Simulation summary

Calculations on C2H12ClNNa2O8P2 (P21/m) with r2SCAN+rVV10 yield a mean Na Bader volume of 8.3 Å^3, a mean C Bader volume of 9.5 Å^3, a mean P Bader volume of 3.5 Å^3, a mean O Bader volume of 17.6 Å^3, a mean N Bader volume of 12.1 Å^3 and a mean H Bader volume of 3.1 Å^3.

With r2SCAN+rVV10, we obtain for the 119Sn Mössbauer parameters of trigonal lead tin vanadium chloride (PbSnVCl$_{6}$) (P$\bar{3}$1c, no. 163) a δ(Sn) relative to CaSnO$_{3}$ or SnO$_{2}$ of 4.36 mm/s, a quadrupolar splitting for Sn of -0.09 mm/s, a V$_{zz}$(Sn) of 1.03 ×10²¹ V/m² and a η$_{Q}$(Sn) of 0.00.